r2SCAN+rVV10 run on freestanding HfO2 membrane with (100) faces and 6 cation layers, derived from the polar oIII polymorph (Pca2_1), polar axis c, 1×2 cell, bare, doped with 1 Al for Hf and 1 interstitial H per 51 Å² cell, dopants in the middle layers (remark: not checked against measurements; the doped film is only metastable) finished: avg. effective CN of Al = 6.0, average bond length d_avg at the Al site = 1.931 Å, mean Bader charge qB of aluminum = 2.52 e, shortest Al–H distance = 2.24 Å, mean per-bond change in bond vector at large distances from the dopants = 0.04 Å
r2SCAN+rVV10 run on freestanding ZrO2 membrane with (001) faces and 6 cation layers, derived from the polar oIII polymorph (Pca2_1), polar axis c, 1×2 cell, with 2 × (OH⁻ added on the positive face and H⁺ added on the negative face), doped with 2 Al for Zr and 1 O vacancy per 53 Å² cell, dopants in the middle layers (remark: not checked against measurements; the doped film is only metastable) finished: avg. effective CN of Al = 4.4, average bond length d_avg at the Al site = 1.829 Å, mean Bader charge qB of aluminum = 2.50 e, smallest aluminum–aluminum spacing = 3.84 Å, minimum distance between Al and the oxygen vacancy = 2.19 Å, mean per-bond change in bond vector at large distances from the dopants = 0.15 Å